{"compound": "Zr3CoNi2Al3", "space_group": "P-62m", "method": "PET-OMat-S (machine-learned potential)", "C44 [GPa]": 80.58, "ν (Hill average)": 0.318, "v_L (polycrystal) [km/s]": 5.769, "shear sound speed (polycrystalline) [km/s]": 2.982, "elastic Debye temperature θ_D [K]": 394.9}
{"compound": "trigonal CoFe2", "space_group": "P-3m1, no. 164", "method": "MEAM (force field)", "C44 [GPa]": 64.60, "ν (Hill average)": 0.328, "v_L (polycrystal) [km/s]": 6.054, "shear sound speed (polycrystalline) [km/s]": 3.064, "elastic Debye temperature θ_D [K]": 452.1}
{"compound": "tetragonal PdTiZr", "space_group": "P4/nmm, no. 129", "method": "EAM (force field)", "remark": "doubtful: it relaxed to a cell whose proportions differ from the given one's by over 8%", "C44 [GPa]": 66.34, "ν (Hill average)": 0.404, "v_L (polycrystal) [km/s]": 4.858, "shear sound speed (polycrystalline) [km/s]": 1.954, "elastic Debye temperature θ_D [K]": 246.9}
{"compound": "alpha-MnS", "space_group": "Fm-3m", "method": "DFT (r2SCAN)", "C44 [GPa]": 48.01, "maximum local spin moment [μ_B]": 4.503, "ν (Hill average)": 0.251, "v_L (polycrystal) [km/s]": 5.798, "shear sound speed (polycrystalline) [km/s]": 3.343, "elastic Debye temperature θ_D [K]": 423.3, "measured": "C44 = 52 GPa (NaCl structure), ordered moment = 5 μB (α, for Mn, low temperature, neutron diffraction), Debye temperature = 318 K (diffraction, neutral-atom scattering factors, X-ray Debye-Waller factors)"}